First-principles data

compound; symmetry; functional; net moment [μB/atom]
Ag3Au2; No. 2; DFT-r2SCAN; 0.0
ScFe3Si2; No. 191; DFT-r2SCAN; 0.0